DFT results

Ba2Cu4AlSi (P-3m1) was studied in r2SCAN meta-GGA, where its volume equals 22.1 Å³ per atom.